Mg<sub>2</sub>LiSc<sub>3</sub>In<sub>2</sub> (P-4m2); DFT-PBEsol; DOS(E<sub>F</sub>) 0.809 states/eV per atom
BeGeAs<sub>2</sub> (R3m); DFT-PBEsol; DOS(E<sub>F</sub>) 0.052 states/eV per atom
Ti2SeTe3 (P3m1); LDA (VWN); DOS(E<sub>F</sub>) 0.432 states/eV per atom
ordered TiTa<sub>0.5</sub>Nb<sub>0.5</sub>SiGe (Pmm2), -1% biaxial strain in the (010) plane; DFT-PBE; DOS(E<sub>F</sub>) 0.484 states/eV per atom; ΔE vs. the undeformed cell 3.783 meV atom⁻¹; ⟨σ<sub>∥</sub>⟩ (tension positive) -3.823 GPa
Mo<sub>4</sub>HgPb (C2/m); vdW-DF-C09; DOS(E<sub>F</sub>) 0.683 states/eV per atom
Pd<sub>3</sub>PtGe<sub>2</sub>Ga<sub>2</sub> (Pm); DFT-r2SCAN; DOS(E<sub>F</sub>) 0.243 states/eV per atom
TiCoCu<sub>2</sub> (P4mm), +1% biaxial strain in the (001) plane; DFT-PBE; DOS(E<sub>F</sub>) 0.504 states/eV per atom; ⟨v<sub>F</sub>⟩ 3.285 10⁵ m/s; ΔE vs. the undeformed cell 1.516 meV atom⁻¹
ordered Sn<sub>0.5</sub>Ge<sub>0.5</sub> (F-43m); DFT-PBEsol; DOS(E<sub>F</sub>) 0.055 states/eV per atom
BaCaRuO<sub>4</sub> (I4mm); DFT (LDA); DOS(E<sub>F</sub>) 0.561 states/eV per atom; max. atomic spin moment m<sub>s</sub> 0.000 μB
SrGa2 (P6/mmm); DFT-PBEsol (remark: doubtful); DOS(E<sub>F</sub>) 0.451 states/eV per atom; ⟨v<sub>F</sub>⟩ 5.411 10⁵ m/s
NiAs-type CuSn (P63/mmc); DFT-PBEsol; DOS(E<sub>F</sub>) 0.328 states/eV per atom; ⟨v<sub>F</sub>⟩ 11.40 10⁵ m/s
ReSSe, free-standing 2D crystal; DFT-PBE; DOS(E<sub>F</sub>) 0.749 states/eV per atom